Calculated properties

Within r2SCAN+rVV10, a Ru atom (in C6H8Ru; bonded to 4 C, and to O and 3 Ru of the surface) of reacted (benzene)(1,3-cyclohexadiene)ruthenium (split into C6H8Ru (on O and Ru) and C6H6 (with no bond to the surface)) on Ru(0001) with one hcp-bound O atom per four top-layer Ru atoms (2×2 periodicity) (0.99 nm⁻² coverage) (remark: other products may be lower) is found to have a d_min(Ru–C) of 2.14 Å, a d_max(Ru–C) of 2.15 Å, a Ru–O bond length to the surface of 2.10 Å, a shortest bond length Ru-Ru (to the surface) of 2.54 Å, a longest bond length Ru-Ru (to the surface) of 3.01 Å and a Δz above the uppermost heavy atom of the adsorbate-free surface of 0.9 Å.